Q: What does HSE06 give for a pair made of aluminum-site yttrium and aluminum-site zirconium in AlN (aluminum nitride) (charge 0, spin 1/2, about Cs symmetry, nucleus: N with 2 Al at 1.82 Å, 1 Zr at 2.14 Å and 1 Y at 2.17 Å, 2.14 Å from the atom with the most spin)?
A: The smallest-magnitude principal value of the ¹⁴N hyperfine tensor is 2.13 MHz, the ¹⁴N principal hyperfine coupling constant (middle by magnitude) is -4.41 MHz, the largest-magnitude principal value of the ¹⁴N hyperfine tensor is -4.97 MHz and the core polarisation term of the ¹⁴N isotropic HFCC is -0.89 MHz.

Q: What does r2SCAN with semicore states give for a Ga atom (bonded to 4 O at 1.81 to 1.86 Å) in amorphous oxide with a metal composition of In:Ga:Zn = 2:3:1 (quenched sample no. 6, free of defects) (remark: such values missed their lab check; a learned potential made the glass)?
A: The ⁷¹Ga C_Q is -12.3 MHz.

Q: What does HSE06 ΔSCF on r2SCAN+rVV10 geometries give for an O atom (bonded to H and C, and to Ti of the surface; donating an H bond to F) of intact adsorbed acetylacetone (enol) on fluorinated anatase TiO2(101) bearing F at 5.2 terminal and 5.2 bridging sites per nm² (θ = 0.86 nm⁻²) (remark: its lab check passed, but had no case like this; a bond of the surface opens)?
A: The E_B(O 1s) (adsorbate-free surface E_vac = 0, calibrated to one experimental line) is 540.66 eV and the O 1s binding energy shift relative to the substrate peak is 3.13 eV.

Task: estimate the DD-r2SCAN result for a pair made of zinc-site aluminum and the hydrogen interstitial in zinc-blende ZnS (charge-state-specific ground-state geometry) (remark: not checked against measurements).
Answer: relaxation volume ΔV_rel of the 0 charge state 1.3 Å3, formation energy sensitivity to equibiaxial tensile strain in the (001) plane for the defect with charge 0, ∂E_form/∂ε -5 meV/%, minimum ∂E_form/∂ε over orientations, uniaxial tension along [110] with lateral relaxation, charge state 0 -14 meV/% and highest slope of formation energy vs. tensile strain among defect orientations, uniaxial stress along [110], charge 0 9 meV/%

Q: What does r2SCAN give for an O atom (bonded to 3 In and 1 Zn; 3.31 Å from the defect) at interstitial H (charge -1; as H on metal; nearest metals Zn at 1.6 Å, In at 1.9 Å, Ga at 3.4 Å, Zn at 3.5 Å and Zn at 3.5 Å) in amorphous oxide with a metal composition of In:Ga:Zn = 2:1:2 (remark: not checked against measurements; a learned potential made the glass; usually not the lowest form at this charge; without the cell's charged background, about 0.2 eV higher per unit of positive charge; with the core hole its sign may differ)?
A: The initial-state O 1s core-level binding energy shift relative to the O average in the defect-free film is 0.26 eV and the initial-state contribution to the O 1s binding energy shift, referenced to the same atom with no defect present is -0.15 eV.

Task: estimate the rev-vdW-DF2 result for HCl/Cl-covered γ-TiAl(110) (Al-terminated, 11.0 Cl/nm²) (A = 1.37 nm²) (remark: this method missed its lab check on clean surfaces; the surface itself rearranges; the layer rearranges into a lower form than its reference; may include a further rebuilding of the surface; the layer is metastable).
Answer: adsorption energy E_ads (negative = bound) -0.18 eV and E_ads − E_ads(clean surface), positive if weaker 0.07 eV

Task: estimate the HSE06-D3(BJ)//r2SCAN+rVV10 result for the etch step (*N)2ZrF2 + HF(g) → (*N)ZrF3 + *NH (HF breaking the Zr-N back bond; once the site has reacted with 1 HF; Zr in place of the reacting Si atom; the site also has a dative bond to *NH; the site also has a dative bond to *NH2) on β-Si3N4(0001) with NH2 and NH coverages of 6.0 and 6.0 nm⁻² (in-plane cell area of 1.50 nm²) (remark: not checked against measurements).
Answer: reactant adsorption energy (negative if bound) -0.76 eV and energy of the product state with respect to the non-interacting reactants -1.25 eV

Q: What does harmonic transition-state theory on rev-vdW-DF2 give for the elementary step CH3CNCH2* → CH3CN* + CH2* over (Ni,Si)-terminated NiSi(010) indexed with b < a < c (remark: this method missed its lab check on barriers)?
A: The log10(k_f/s⁻¹) at 200 °C is 2.6, the log10(k_f/s⁻¹) at 300 °C is 4.7, the log10(k_f/s⁻¹) at 400 °C is 6.1 and the log10 of the backward rate constant in site⁻¹ s⁻¹ at 300 °C and unit coverages is -0.6.

Q: What does r2SCAN molecular dynamics give for the recoil ejection of Cl from the surface of initially clean asymmetric-dimer Ge(100)-p(2×2) with Cl added to a coverage of 6.3 × 10¹⁴ atoms/cm² (one trajectory with 4.026 eV imparted along the outward normal to the topmost atom, Cl, held to the surface by 1 Cl-Ge bond, 1.28 nm² surface cell at 0 K)?
A: The potential energy gain after 13.21 fs is 1.03 eV, the potential energy gain after 25.29 fs is 1.92 eV, the potential energy gain after 43.78 fs is 2.72 eV, the potential energy gain after 68.38 fs is 3.19 eV and the potential energy gain after 99.64 fs is 3.42 eV.

Task: estimate the r2SCAN+rVV10 result for a slab of hexagonal wurtzite Ga0.67Sc0.33N(0001) in contact on both sides with the B-terminated surface of short-circuited TiB2(0001) electrodes (8 cation planes thick, ordered alloy with zigzag chains of the rarer cation, AlB2-type TiB2 strained to fit the film, single domain, planes counted from the interface that the polarization points away from) (remark: not checked against measurements; the electrode is strained by up to 5.3%; an electrode reconstructed; an interface reacted).
Answer: DOS(E_F) of cation plane 7 0.019 per eV per cation and DOS(E_F) of cation plane 8 0.056 per eV per cation

Q: What does HSE06 give for a pair made of silicon-site phosphorus and silicon-site titanium in 4H-SiC (4H polytype, charge 0, spin 1/2, on the quasi-cubic site of Si and the quasi-cubic site of Si, about C1 symmetry, nucleus: Si with 4 C at 1.84 to 1.90 Å, 3.19 Å from the atom with the most spin)?
A: The ∫(ρ↑ − ρ↓) dV over the atom's Voronoi cell is 0.010 electrons, the site-projected net spin of s character (PAW sphere) is 0.003 electrons, the site-projected net spin of p character (PAW sphere) is 0.003 electrons and the d contribution to the site's PAW-sphere spin magnetisation is 0.001 electrons.

Task: estimate the rev-vdW-DF2 result for MoO2/Mo3Si(110) (Si-terminated, Si precoverage 14.8 nm⁻²) (A = 1.35 nm²) (remark: this method missed its lab check on clean surfaces; the surface itself rearranges; a ligand has nearly left the adsorbed molecule; the layer has a lower arrangement that the search missed).
Answer: adsorption energy E_ads (negative = bound) -5.19 eV and E_ads − E_ads(clean surface), positive if weaker 0.64 eV

Task: estimate the harmonic transition-state theory on r2SCAN+rVV10//rev-vdW-DF2 result for the surface reaction HfNI3_ads → HfNI2_ads + I_ads on HfN(100), Hf/N termination (remark: the same calculation in rev-vdW-DF2 missed its lab check on barriers; the saddle has no imaginary mode on a rigid slab).
Answer: log10(k_f/s⁻¹) at 200 °C 8.6, log10(k_f/s⁻¹) at 300 °C 9.3, log10(k_f/s⁻¹) at 400 °C 9.7 and log10 of the backward rate constant in site⁻¹ s⁻¹ at 300 °C and unit coverages 10.7

Task: estimate the HSE06 ΔSCF result for an O atom (bonded to 1 H at 1.00 Å, 1 Al at 1.84 Å and 1 Ga at 1.93 Å; bonded to the added H; 0.8 Å into the amorphous Al2O3 from the interface at the Ga face (0001) of GaN) at an O vacancy with added 2 H (charge +4; 1.7 Å into the amorphous Al2O3 from the interface at the Ga face (0001) of GaN) in a stack of Al2O3-covered GaN(0001) (remark: atoms' shifts narrowly missed their lab check; one small model of the interface; the glass has partly ordered; includes a wider rearrangement of the stack; the passivant doesn't stay bonded at the defect).
Answer: O 1s binding energy shift with respect to the same atom without the defect 3.23 eV

Task: estimate the r2SCAN+rVV10 result for ZrO2 with the monoclinic P21/c structure, Y acceptors on 12.5% of the cation sublattice, O-site vacancies (3.12%) providing charge compensation (coherent with the (001) plane of the polar phase at 0% biaxial strain, in its own most stable orientation, one SQS supercell (Zr28Y4O62)).
Answer: average Bader charge of Y 2.24 e, average Bader charge of Zr 2.67 e and average Bader charge of O -1.35 e

Task: estimate the HSE06 result for a pair made of aluminum-site silicon and a vacant oxygen site in rhombohedral AlLaO3 (charge-state-specific ground-state geometry) (remark: rough, as the host's stress is far from linear; the pair may not be bound; not checked against measurements).
Answer: lowest eigenvalue of the elastic dipole tensor in charge state +3, with the Fermi level at the VBM (positive for lattice expansion) -3.2 eV, elastic dipole tensor, middle principal component, q = +3, E_F at VBM, positive if the defect expands the lattice -1.9 eV and largest elastic dipole eigenvalue at charge +3, Fermi energy at the valence-band maximum (positive if the lattice expands) 1.2 eV

Q: What does B3LYP-D4/C-PCM give for the first intermediate in the aqueous cleavage of the Si-Sb bond of SiF3-SbH2 (a cluster model of antimony-doped silicon) by HF2⁻ (3 further explicit waters, etchant at 1 mol/L, associative path; at this point: adduct)?
A: The Si–Sb(leaving group) distance is 2.597 Å.

Q: What does r2SCAN+rVV10 give for the band of the symmetric Cu-Cl stretch of Cl bonded to two Cu (one mode per cell) at the reacting site after the step MoO2Cl2 → MoO2Cl* + Cl* on clean Cu(110) (simulation cell of 1.1 nm²) (remark: such values missed their lab check in r2SCAN+rVV10; the product may have lower forms)?
A: The harmonic vibrational wavenumber ν̃ is 317 cm^-1.

Q: What does rev-vdW-DF2 on r2SCAN+rVV10 geometries give for the reaction Si-O + H2 → Si-H + H-O of one molecule with one Si-O bond in Al2SiO5 in the amorphous state (at one 1.61 Å bond selected for low product energy, attacked Si coordinated by 4 O, leaving O by 1 Si and 1 Al, Si–O–Al angle 113°) (remark: barely checked against measurements; a learned potential made the glass; other bonds change too; probably about 0.2 eV too low, to judge by coupled cluster on molecules; the search is unsure in glasses with a metal; the highest of 2 saddles)?
A: The E(TS) − E(free molecule) − E(empty glass) is 1.59 eV and the reaction barrier measured from the molecule's most stable state beside the bond is 1.75 eV.

Q: What does rev-vdW-DF2 give for adsorbed CH3CHI on Ir(111) with preadsorbed CH2CHCH2 at 2.9 per nm² (A = 1.03 nm²) (remark: this method missed its lab check on clean surfaces)?
A: The formation energy referenced to gas-phase CH4, HI and H2 is 0.80 eV.

Q: What does HSE06 give for a pair made of oxygen-site fluorine and lanthanum-site zirconium in hexagonal La2O3 (charge +1, spin 1/2, on the O site with 6 La at a mean 2.73 Å, about C1 symmetry, nucleus: O with 1 Zr at 2.14 Å and 3 La at 2.31 to 2.37 Å, 2.14 Å from the atom with the most spin)?
A: The smallest-magnitude principal value of the ¹⁷O hyperfine tensor is -0.42 MHz, the intermediate-magnitude principal value of the ¹⁷O hyperfine tensor is -0.56 MHz, the ¹⁷O A-tensor eigenvalue of largest magnitude is -19.1 MHz and the core correction A_1c to the ¹⁷O Fermi-contact hyperfine coupling is 4.68 MHz.

Task: estimate the HSE06 on r2SCAN+rVV10 geometries result for layered hexagonal AlN co-doped with 12.5 cat% Ga and 12.5 cat% Lu, held flat (zero external stress, random alloy modelled by one Al36Ga6Lu6N48 SQS) (remark: not checked against measurements).
Answer: valence-band-edge shift from the wurtzite phase, referenced to the anions 1.13 eV and shift of the conduction band minimum from its wurtzite-phase value, referenced to the anions 0.16 eV

Q: What does harmonic transition-state theory on optB88-vdW//rev-vdW-DF2 give for the reaction SiHCl3* → SiCl3* + H* on Si-terminated C54-TiSi2(111) precovered with 1.7 C6H6 per nm² (1.82 nm² cell) (remark: the same calculation in rev-vdW-DF2 missed its lab check on clean surfaces' barriers; any barrier to entering the layer is left out; no saddle, as the path falls straight to the products; may be too fast, as any rise to the separated fragments isn't counted)?
A: The common logarithm of the reaction probability per surface collision from the gas phase at 300 °C, layer blocking not included is 0.0.

Task: estimate the r2SCAN result for an In atom (bonded to 6 O; 2.97 Å from the defect) at interstitial H (charge +1; as a hydroxyl; nearest metals In at 2.4 Å, Zn at 2.5 Å, In at 2.6 Å, In at 2.7 Å and In at 3.0 Å) in amorphous In-Ga-Zn oxide (In:Ga:Zn = 5:1:6) (remark: not checked against measurements; a learned potential made the glass; without the cell's charged background, about 0.2 eV higher per unit of positive charge; with the core hole its sign may differ).
Answer: initial-state In 1s core-level binding energy shift relative to the In average in the defect-free film -0.18 eV and initial-state contribution to the In 1s binding energy shift, referenced to the same atom with no defect present 0.01 eV

Q: What does PW6B95-D3(BJ)//ωB97X-D3(BJ) give for the gas-phase conversion of SiCl4 to SiCl3OCH2CH3 via protonolysis by CH3CH2OH with release of HCl (remark: the same calculation in ωB97M-V missed its lab check on activation energies; part of the path wasn't followed, so the barrier may be higher)?
A: The activation enthalpy at 298 K relative to the separated reactants on the singlet surface is 58.5 kJ/mol.

Task: estimate the PBEsol on HSE06 geometries result for a pair made of oxygen-site nitrogen and hafnium-site strontium in HfZrO4 (hafnium zirconium oxide) (space group No. 7) (polar orthorhombic phase, Hf and Zr in alternate (001) planes, charge 0, spin 1/2, on the O site with 2 Hf and 1 Zr at a mean 2.11 Å, about C1 symmetry, nucleus: Sr with 7 O at 2.34 to 2.93 Å and 1 N at 2.70 Å, part of the defect, 2.7 Å from the atom with the most spin).
Answer: electric quadrupole coupling constant of strontium-87 78.5 MHz and ∫(ρ↑ − ρ↓) dV over the atom's Voronoi cell 0.003 electrons

Task: estimate the PW6B95-D3(BJ)//ωB97X-D3(BJ) result for the reactant complex of the gas-phase ligand exchange WH3Br2 + AlH3 → WH4Br + AlH2Br (doublet) (remark: not checked against measurements; strong spin-orbit coupling is left out).
Answer: H − H(separated reactants) at 298 K -162.7 kJ/mol

Q: What does DD-r2SCAN + one-dimensional multiphonon theory with HSE06 coupling give for aluminum-site molybdenum in α-Al2O3 (total magnetic moment 3 μB for q = 0 and 2 μB for q = -1) (remark: the carrier changes its orbital on the way; from an extrapolated curve; such values missed their lab check badly, and real capture can be far faster)?
A: The σ_n (direct multiphonon, 300 K, q = 0) is 1.1e-18 cm².

Q: What does TASK give for interstitial O atom in the vicinity of the a-Al2O3/a-InGa3Zn2O8 interface (in a-InGa3Zn2O8 2.2 Å from interface 1, nearest neighbours 1 Al + 1 In + 1 Zn when q = +2, 2 Al + 1 Ga + 1 Zn when q = -2) (remark: one site in one model; includes a wider rearrangement of the stack; the defect moves or rebonds away from this site; not converged with the cell's size; its depth differs with its charge; the same calculation in HSE06 missed its lab check)?
A: The effective correlation energy U_eff at charge state 0 is 0.70 eV and the effective correlation energy U_eff at charge state -1 is -1.59 eV.

Task: estimate the optB88-vdW//rev-vdW-DF2 result for NH2NH on acac-precovered Mo(321) (1.8 acac/nm²) (1.67 nm² cell, acac: acetylacetonate) (remark: the same calculation in rev-vdW-DF2 missed its lab check on clean surfaces; the layer has a lower arrangement that the search missed).
Answer: E_f (vs. NH3(g), H2(g)) -0.23 eV

Q: What does TASK on r2SCAN geometries give for the F-43m GaP host with carbon incorporated at 3.12% of the gallium lattice positions (7.7×10²⁰ cm⁻³) (periodic charge-neutral doping, pristine r2SCAN lattice constants, SOC not included) (remark: not checked against measurements)?
A: The change in VBM energy due to doping, with the host atom cores as reference is -0.014 eV, the valence-band-edge spectral weight after doping is 96 %, the C contribution to the valence band maximum is 0.4 % and the exchange splitting of the valence band maximum (minority minus majority spin) is 0.012 eV.

Q: What does PBEsol give for the band of the O-H stretch of weakly hydrogen-bonded OH bonded to Si (the lower in wavenumber of 2 such; one mode per cell) at the reacting site before the step O-H* + InMe3 → O-InMe2* + CH4 on α-cristobalite SiO2(101) with 4.9 single silanols per nm² (1.6 nm² cell) (remark: not checked against measurements; rough, from few k-points)?
A: The per-cell infrared absorption intensity summed over x and y in the surface plane is 540 km/mol.